First-principles data

Formula  Space group  Case  Theory  Remark  γ_surf [J/m^2]
orthorhombic ZrTiNbN3 (010)  Imm2  4.4 Å film  PET-MAD-S 1.6 (machine-learned potential)  -  1.26
hexagonal Sr3AlN3 (0001)  P63/m  10.7 Å film  PET-OMat-S (machine-learned potential)  -  0.48
tetragonal YPd2Sb2 (100)  P4/nmm  8.9 Å film  PBEsol  doubtful: it includes the strain energy of another functional's geometry  0.69
hexagonal MoP (11-20)  -  9.6 Å film  PBEsol  -  2.72
cubic TaWMo2 (110)  Fm-3m  6.8 Å film  PBEsol  doubtful: it includes the strain energy of another functional's geometry  3.34
monoclinic InGaAlN3 (001)  P21  4.9 Å film  PBE  doubtful: it includes the strain energy of another functional's geometry  1.98
trigonal HgZn2SeTe2 (11-20)  P3m1  4.3 Å film  PET-MAD-S 1.6 (machine-learned potential)  -  0.20
rhombohedral HfTaC2 (11-20)  R-3m  9.7 Å film  rev-vdW-DF2  doubtful: it includes the strain energy of another functional's geometry  3.92
orthorhombic CoNiB (010)  Ima2  7.4 Å film  PBEsol  -  3.24
PtPdZn2  Pmmm  (110) surface, 8.7 Å film  PET-MAD-S 1.6 (machine-learned potential)  -  1.38
Pb2SSe  P4/mmm  (110) surface, 12.0 Å film  PET-OMAD-S (machine-learned potential)  -  0.20
rhombohedral ordered GaP0.5As0.25Sb0.25 (11-20)  R3m  4.1 Å film  MACE-MPA-0 (machine-learned potential)  -  0.48
corundum-type In2O3  R-3c  (0001) surface, 7.3 Å film  LDA  -  1.37
InAl4P5  R3m  (11-20) surface, 7.8 Å film  PBEsol  -  0.87
orthorhombic HfTa2NbO8 (010)  Imm2  3.5 Å film  r2SCAN  doubtful: it includes the strain energy of another functional's geometry  1.26
orthorhombic ordered Mg0.4Cd0.2Zn0.4Te (010)  Imm2  6.7 Å film  PBEsol  -  0.35
Rb2Pd3Se4  Fddd  (010) surface, 8.5 Å film  revPBE  doubtful: it includes the strain energy of another functional's geometry  0.66
CuPt-ordered Ga0.5Al0.5As (11-20)  -  6.0 Å film  LDA  doubtful: it includes the strain energy of another functional's geometry  0.93
Zn2SSe  P3m1  (11-20) surface, 3.8 Å film  BLYP+D3  doubtful: it includes the strain energy of another functional's geometry  0.67
tetragonal ordered Sc0.5In0.5N (110)  P4/mmm  4.6 Å film  rev-vdW-DF2  doubtful: it includes the strain energy of another functional's geometry  1.12
orthorhombic ordered NiGe0.5Si0.5 (010)  Pmc21  5.6 Å film  r2SCAN  doubtful: it includes the strain energy of another functional's geometry  2.13
orthorhombic ordered Mg0.5Zn0.5O (100)  Pmn21  6.6 Å film  PET-OMAD-S (machine-learned potential)  -  1.24
Ti2CN  R-3m  (10-10) surface, 5.2 Å film  PBEsol  -  3.90
hexagonal YLiSi (10-10)  P-62m  18.0 Å film  optB88-vdW  -  1.46